Computed values

NaAlSe2 (space group I4/mcm), (100) surface, 3.8 Å film; PBEsol; IP: 5.95 eV
Ag3AuY4 (space group P4/mmm), neutral yttrium on the gold site (YAu), 32-atom cell; PBEsol; N(E) within ~0.4 eV of EF: 0.965 states/eV per atom
AlRu4Ti3 (space group I4/mmm); r²SCAN; N(E) within ~0.2 eV of EF: 0.363 states/eV per atom
AgCu2I4 (space group P-42m), Cd substituting for Cu, 1 in 8; HSE06; N(E) within ~0.4 eV of EF: 0.559 states/eV per atom
LaAu2ZnAl2 (space group C2/m), Ni substituting for Au, 1 in 8; r²SCAN; length of lattice vector a: 7.561 Å; lattice parameter b: 4.369 Å; cell length c: 7.206 Å; average distance from the dopant site to its 7 nearest neighbors: 2.541 Å; atomic volume change ΔΩ/Ω0: -1.520 %
NiCuLaGe2(100) (space group P4/nmm), 8.4 Å film; HSE06; electron work function: 3.99 eV
Mn5VNb4(110) (space group P4/mmm), 6.3 Å film; r2SCAN+rVV10 (remark: doubtful); electron work function: 4.50 eV
GeAsSe (space group C2/m); EV93; harmonic mean of the directional hole effective masses: 0.459 m₀
Ni7Co2Fe3 (space group C2); SevenNet-0 (machine-learned potential); isotropic shear modulus μ (Hill approximation): 50.46 GPa; E_Hill: 137.4 GPa; Poisson's ratio (Hill): 0.361; longitudinal wave speed cL in a polycrystal: 5.158 km/s; shear sound speed (polycrystalline): 2.405 km/s; Debye temperature from elastic wave velocities: 362.1 K
V5RhSi2 (space group P-4m2), neutral V vacancy (site 1 of 2), 32-atom cell; HSE06; N(E) within ~0.4 eV of EF: 0.551 states/eV per atom
V2NiO6(010) (space group Amm2), 8.0 Å film; HSE06; IP: 8.13 eV
ZnCu2SiSe4 (space group Pmn2_1), lead substituting for silicon (PbSi), 1 in 4; DSH; calculated energy separation between the highest filled and lowest empty states: 1.228 eV
Ru4VGe3(100) (space group I4/mmm), 10.6 Å film; HSE06; calculated bandgap: 0.00 eV
Ni6Nb2Ta5(10-11) (space group R-3m), 8.3 Å film; HISS (remark: doubtful: it includes the strain energy of another functional's geometry); E_surf: 2.97 J/m2
ZrHf2Ca3As6 (space group C2/m), neutral vacancy on the calcium sublattice (VCa) (site 1 of 2), 36-atom cell; MS-PBEl; N(E) within ~0.4 eV of EF: 0.220 states/eV per atom
Li2FrAs, (010) slab, about 14 Å thick (on the ordered crystal's own axes), with Na for the outermost Li; HSEsol; EA: 1.49 eV
CuCo2Ti2(100) (space group P4/mbm), 13.3 Å film; r²SCAN; average nearest-neighbor distance: 2.420 Å; slab thickness d between the centres of the outermost atoms: 11.98 Å; minimum atomic pair distance r_min: 2.323 Å
Sn2Hf3S3Se7 (space group P3m1), neutral vacancy on the selenium sublattice (VSe) (site 5 of 7), 45-atom cell; HSE06+D3(BJ); calculated maximum gap around the Fermi energy: 1.041 eV; calculated energy separation between the highest filled and lowest empty states: 1.041 eV
Al6C3N2 (space group R-3m), Mo substituting for Al (next to 3 C), 1 in 18; r²SCAN (remark: doubtful); substitutional energy: 3.04 eV
In2Po5 (space group C2/m), freestanding sheet, 2 layers; r2SCAN+D4; me*: 0.20 m₀
TaGaO4(110) (space group C2/m), 10.8 Å film; CHGNet 0.3.0 (machine-learned potential); E_surf: 0.48 J/m2
In6Pt4Ba (space group P-6m2), gallium substituting for indium (GaIn) (12-fold site), 1 in 18; PBEsol; N(E) within ~0.4 eV of EF: 0.353 states/eV per atom
V2O3 (space group C2/m), (100) surface, 5.0 Å film; PBEsol+DMFT; largest long-lived d-shell local moment in the paramagnetic state: 1.085 μ_B; max. d-shell μ_inst: 1.792 μ_B; quasiparticle mass renormalisation: 3.245
SnCoTi(010) (space group Pnma), 8.1 Å film; HSE06; electron work function: 4.14 eV